Q: What does DFT-r2SCAN give for NdNbO4 (C2/c)?
A: The electron density-of-states effective mass is 1.7 m₀, the effective DOS Nc (T = 300 K) is 5.5e+19 per cm³, the energy distance from the lowest conduction band to the next is 0.10 eV, the hole effective mass mh* is 2.2 m₀, the valence band DOS mass is 2.9 m₀ and the effective density of states in the valence band at 300 K is 1.3e+20 per cm³.

Q: What does r²SCAN+rVV10 give for C16H11NOS (Cc)?
A: The electron density-of-states effective mass is 9.6 m₀, the effective DOS Nc (T = 300 K) is 7.5e+20 per cm³, the energy distance from the lowest conduction band to the next is 0.00 eV, the hole effective mass mh* is 11 m₀, the valence band DOS mass is 10 m₀ and the effective density of states in the valence band at 300 K is 8.5e+20 per cm³.

Task: estimate the DFT-r2SCAN result for ZnPuF5 (C2/c).
Answer: electron density-of-states effective mass 37 m₀, effective DOS Nc (T = 300 K) 5.6e+21 per cm³, separation between the lowest conduction band and the next one of the same spin 0.32 eV, valence band DOS mass 48 m₀, effective density of states in the valence band at 300 K 8.3e+21 per cm³ and spacing between the uppermost valence band and the next one of like spin 0.08 eV

Task: estimate the r²SCAN+rVV10 result for C4H3N5O3 (P21/c).
Answer: electron density-of-states effective mass 9.1 m₀, effective DOS Nc (T = 300 K) 6.9e+20 per cm³, energy distance from the lowest conduction band to the next 0.00 eV, hole effective mass mh* 3.3 m₀, valence band DOS mass 3.9 m₀ and effective density of states in the valence band at 300 K 2e+20 per cm³

Q: What does DFT-r2SCAN give for spinel CoRh2S4?
A: The electron density-of-states effective mass is 4.0 m₀, the effective DOS Nc (T = 300 K) is 2e+20 per cm³, the separation between the lowest conduction band and the next one of the same spin is 0.00 eV, the hole effective mass mh* is 0.79 m₀, the valence band DOS mass is 2.6 m₀ and the effective density of states in the valence band at 300 K is 1.1e+20 per cm³.

Task: estimate the r²SCAN+U result for MgZnNi4O8 (C2/m).
Answer: electron density-of-states effective mass 0.86 m₀, effective DOS Nc (T = 300 K) 2e+19 per cm³, separation between the lowest conduction band and the next one of the same spin 0.39 eV, hole effective mass mh* 2.1 m₀, valence band DOS mass 3.1 m₀ and effective density of states in the valence band at 300 K 1.4e+20 per cm³

Task: estimate the r²SCAN+rVV10 result for C12H12N2O5S (P-1).
Answer: electron density-of-states effective mass 6.3 m₀, effective DOS Nc (T = 300 K) 4e+20 per cm³, energy distance from the lowest conduction band to the next 0.04 eV, hole effective mass mh* 6.5 m₀, valence band DOS mass 5.4 m₀ and effective density of states in the valence band at 300 K 3.1e+20 per cm³

Task: estimate the DFT-r2SCAN result for Sr2ZnZrS5 (Cmc21).
Answer: electron density-of-states effective mass 1.1 m₀, effective DOS Nc (T = 300 K) 3.1e+19 per cm³, energy distance from the lowest conduction band to the next 0.22 eV, hole effective mass mh* 1.0 m₀, valence band DOS mass 1.1 m₀ and effective density of states in the valence band at 300 K 2.9e+19 per cm³

Task: estimate the r²SCAN+U result for Na3Fe2O6 (C2).
Answer: electron density-of-states effective mass 12 m₀, effective DOS Nc (T = 300 K) 1e+21 per cm³, separation between the lowest conduction band and the next one of the same spin 0.13 eV, hole effective mass mh* 8.4 m₀, valence band DOS mass 11 m₀ and effective density of states in the valence band at 300 K 8.9e+20 per cm³

Q: What does r²SCAN+U give for zincochromite (ZnCr2O4)?
A: The electron density-of-states effective mass is 1.2 m₀, the effective DOS Nc (T = 300 K) is 3.3e+19 per cm³, the separation between the lowest conduction band and the next one of the same spin is 0.05 eV, the hole effective mass mh* is 3.9 m₀, the valence band DOS mass is 4.7 m₀ and the effective density of states in the valence band at 300 K is 2.5e+20 per cm³.

Q: What does DFT-r2SCAN give for RbLiTb2S4 (Cmcm)?
A: The electron density-of-states effective mass is 0.72 m₀, the effective DOS Nc (T = 300 K) is 1.5e+19 per cm³, the energy distance from the lowest conduction band to the next is 0.01 eV, the hole effective mass mh* is 1.4 m₀, the valence band DOS mass is 3.8 m₀ and the effective density of states in the valence band at 300 K is 1.9e+20 per cm³.

Task: estimate the r²SCAN+rVV10 result for Cu2HfBr6 (R-3).
Answer: electron density-of-states effective mass 2.1 m₀, effective DOS Nc (T = 300 K) 7.4e+19 per cm³, energy distance from the lowest conduction band to the next 0.41 eV, hole effective mass mh* 1.6 m₀, valence band DOS mass 5.0 m₀ and effective density of states in the valence band at 300 K 2.8e+20 per cm³

Task: estimate the r²SCAN+rVV10 result for CsPbRhCl6 (P312).
Answer: electron density-of-states effective mass 10 m₀, effective DOS Nc (T = 300 K) 8.4e+20 per cm³, energy distance from the lowest conduction band to the next 0.04 eV, hole effective mass mh* 15 m₀, valence band DOS mass 10 m₀ and effective density of states in the valence band at 300 K 8.5e+20 per cm³

Task: estimate the r²SCAN+rVV10 result for Na2PuBr6 (Pnnm).
Answer: electron density-of-states effective mass 13 m₀, effective DOS Nc (T = 300 K) 1.1e+21 per cm³, separation between the lowest conduction band and the next one of the same spin 0.00 eV, energy of the opposite-spin conduction band minimum above the CBM 1.14 eV, hole effective mass mh* 4.0 m₀ and valence band DOS mass 3.1 m₀

Q: What does r²SCAN+rVV10 give for InAlSb2 (R3m)?
A: The electron density-of-states effective mass is 0.21 m₀, the effective DOS Nc (T = 300 K) is 2.4e+18 per cm³, the energy distance from the lowest conduction band to the next is 0.18 eV, the hole effective mass mh* is 0.31 m₀, the valence band DOS mass is 0.80 m₀ and the effective density of states in the valence band at 300 K is 1.8e+19 per cm³.

Task: estimate the r²SCAN+U result for GdFeO4 (I41/amd).
Answer: electron density-of-states effective mass 3.5 m₀, effective DOS Nc (T = 300 K) 1.7e+20 per cm³, separation between the lowest conduction band and the next one of the same spin 0.00 eV, energy of the opposite-spin conduction band minimum above the CBM 1.08 eV, hole effective mass mh* 1.2 m₀ and valence band DOS mass 0.94 m₀